According to rev-vdW-DF2, a single Pd-for-Co substitution 4.1 Å under the mixed Al–Co termination of CoAl(110) (remark: this method missed its lab check on pure metals) has a reaction energy for substituting Pd for Co, consuming solid Pd and forming ferromagnetic solid Co of -0.16 eV.
According to RPBE on r²SCAN geometries, Ge_Ti substitutional defect in amorphous Ti42Si8N50 (sample mean, one value per site) (remark: not checked against measurements; a learned potential made the glass) has a substitutional formation energy referenced to bulk Ge and bulk Ti of 3.68 eV.
At the RPBE on rescaled rev-vdW-DF2 geometries level, Nb in place of one Si atom in the top plane of the Si-terminated C49-TiSi2(021) surface (axes a < c < b) (remark: the same calculation in rev-vdW-DF2 missed its lab check on pure metals; the real surface would probably be partly covered by its own adatoms; metastable, as the impurity lies lower away from the site) shows a substitutional formation energy E_form (Nb supplied by solid niobium, Si removed to solid silicon) of 1.35 eV and an energy change on moving the impurity to this site from an equivalent site 5.4 Å below the surface of 0.17 eV.
According to BEEF-vdW on rescaled rev-vdW-DF2 geometries, Pd substituting for one Ti atom 4.2 Å below the (100) surface of TiN (remark: the same calculation in rev-vdW-DF2 missed its lab check on pure metals) has a substitutional formation energy E_form (Pd supplied by solid palladium, Ti removed to solid titanium) of 6.05 eV.
According to RPBE on rescaled rev-vdW-DF2 geometries, I in place of one Ti atom 5.1 Å below the Si/Ti-terminated TiSi(210) surface (axes b < c < a) (remark: the same calculation in rev-vdW-DF2 missed its lab check on pure metals) has a ΔE for host + HI(g) → host with I replacing one Ti + ½ H2(g) + Ti(s) of 6.74 eV.
According to BEEF-vdW on rescaled rev-vdW-DF2 geometries, H_Ta in TaSi2(10-12) (Si-terminated, site depth 1.2 Å) (H displaced to one side of the vacant site, energy includes forming the vacancy) (remark: the same calculation in rev-vdW-DF2 missed its lab check on pure metals; metastable, as the impurity lies lower away from the site) has a replacement energy of Ta by H, with ½ H2(g) as the H source and solid Ta as the Ta reservoir of 2.75 eV and an energy change on moving the impurity to this site from an equivalent site 4.2 Å below the surface of -1.53 eV.
According to r²SCAN+rVV10 on rescaled rev-vdW-DF2 geometries, one zirconium atom replacing a host atom in the outermost atomic plane of the stepped (211) face of rhodium (remark: the same calculation in rev-vdW-DF2 missed its lab check on pure metals; the slab may have a lower magnetic state) has a substitutional formation energy E_form (Zr supplied by solid zirconium, Rh removed to solid rhodium) of -2.75 eV and an energy change on moving the impurity to this site from an equivalent site 4.5 Å below the surface of -0.71 eV.
According to rev-vdW-DF2, a single Zr-for-Si substitution 3.0 Å under the mixed Co–Si termination of CoSi(100) (remark: this method missed its lab check on pure metals; the clean slab may be magnetic) has a substitutional formation energy E_form (Zr supplied by solid zirconium, Si removed to solid silicon) of 1.16 eV.
At the RPBE on r²SCAN geometries level, Ge_W substitutional defect in amorphous Ta40W35Si25 (sample mean, one value per site) (remark: not checked against measurements; a learned potential made the glass; only 2 sites gave a value) shows a substitutional formation energy referenced to bulk Ge and bulk W of 0.39 eV.
According to r²SCAN+rVV10 on rescaled rev-vdW-DF2 geometries, W_Ni in NiAl(100) (Al-terminated, site depth 1.4 Å) (remark: the same calculation in rev-vdW-DF2 missed its lab check on pure metals; the clean slab may be magnetic) has a reaction energy for substituting W for Ni, consuming solid W and forming ferromagnetic solid Ni of 1.92 eV.
According to r²SCAN+rVV10 on rescaled rev-vdW-DF2 geometries, Ag substituting for one Mo atom at a depth of 1.4 Å in Mo(100) (remark: the same calculation in rev-vdW-DF2 missed its lab check on pure metals; run without spin, though it may be magnetic) has a substitutional formation energy E_form (Ag supplied by solid silver, Mo removed to solid molybdenum) of 1.60 eV and an energy change on moving the impurity to this site from an equivalent site 4.6 Å below the surface of -0.57 eV.
At the RPBE on rescaled rev-vdW-DF2 geometries level, a single Mg-for-Si substitution 3.8 Å under the mixed Co–Si termination of CoSi2(110) (remark: the same calculation in rev-vdW-DF2 missed its lab check on pure metals) shows a substitutional formation energy E_form (Mg supplied by solid magnesium, Si removed to solid silicon) of 1.17 eV.
At the r²SCAN+rVV10 on rescaled rev-vdW-DF2 geometries level, one platinum atom incorporated substitutionally on the tantalum sublattice 0.9 Å beneath the epsilon-TaN(10-11) surface terminated by nitrogen (remark: the same calculation in rev-vdW-DF2 missed its lab check on pure metals; a host atom moved far off its site) shows a substitutional formation energy E_form (Pt supplied by solid platinum, Ta removed to solid tantalum) of 2.26 eV and an energy change on moving the impurity to this site from an equivalent site 3.3 Å below the surface of -1.83 eV.
According to PBEsol on r²SCAN geometries, Ge_Ti substitutional defect in amorphous Ti47N33O20 (sample mean, one value per site) (remark: not checked against measurements; a learned potential made the glass) has a substitutional formation energy referenced to bulk Ge and bulk Ti of 4.54 eV.
At the rev-vdW-DF2 level, S_Zr in ZrSi2(021) (Si-terminated, site depth 4.3 Å) (cell axes ordered c < a < b, S displaced from the lattice site after relaxation) (remark: this method missed its lab check on pure metals) shows a S-for-Zr substitutional energy with μ(S) = E(H2S, gas) − E(H2, gas) and μ(Zr) = E(solid Zr) per atom of 4.18 eV and an energy change on moving the impurity to this site from an equivalent site 4.6 Å below the surface of 0.34 eV.
At the rev-vdW-DF2 level, Nb-substituted tetragonal MoSi2(110) (one Mo site, 0.1 Å below the Mo/Si-terminated surface) (remark: this method missed its lab check on pure metals) shows a substitutional formation energy E_form (Nb supplied by solid niobium, Mo removed to solid molybdenum) of -0.12 eV and an energy change on moving the impurity to this site from an equivalent site 4.6 Å below the surface of -0.30 eV.
At the r²SCAN+rVV10 on rescaled rev-vdW-DF2 geometries level, Ir in place of one Al atom 2.1 Å below the Al/Ru-terminated RuAl(110) surface (remark: the same calculation in rev-vdW-DF2 missed its lab check on pure metals; the slab may have a lower magnetic state) shows a substitutional formation energy E_form (Ir supplied by solid iridium, Al removed to solid aluminum) of 2.20 eV and an energy change on moving the impurity to this site from an equivalent site 4.2 Å below the surface of -0.05 eV.
At the PBEsol on r²SCAN geometries level, Ge_Ta substitutional defect in amorphous Ru37Ta37N26 (sample mean, one value per site) (remark: not checked against measurements; a learned potential made the glass; only 2 sites gave a value) shows a substitutional formation energy referenced to bulk Ge and bulk Ta of 2.06 eV.
According to r²SCAN, Y_Pd substitutional defect in amorphous Pd80Si20 (sample mean, one value per site) (remark: not checked against measurements; a learned potential made the glass) has a substitutional formation energy referenced to bulk Y and bulk Pd of -1.58 eV.
According to r²SCAN+rVV10 on rescaled rev-vdW-DF2 geometries, a single In-for-Si substitution 5.0 Å under the mixed Ni–Si termination of NiSi(010) (indexed with b < a < c) (remark: the same calculation in rev-vdW-DF2 missed its lab check on pure metals) has a ΔE for host + InH3(g) → host with In in place of one Si + 3/2 H2(g) + Si(s) of -0.64 eV.
According to rev-vdW-DF2, a single H-for-Ni substitution (site depth 0.7 Å) in Ni-terminated δ-Ni2Si(100) (axes b < a < c, H sits at the side of the vacancy, whose formation is included) (remark: this method missed its lab check on pure metals; the clean slab may be magnetic) has an E_f(H_Ni) with μ_H = ½ E(H2, g) and μ_Ni from ferromagnetic bulk Ni of 0.62 eV.
According to RPBE on rescaled rev-vdW-DF2 geometries, Zr in place of one Si atom in the top plane of the Si-terminated IrSi(011) surface (axes b < a < c) (remark: the same calculation in rev-vdW-DF2 missed its lab check on pure metals) has a substitutional formation energy E_form (Zr supplied by solid zirconium, Si removed to solid silicon) of -0.07 eV.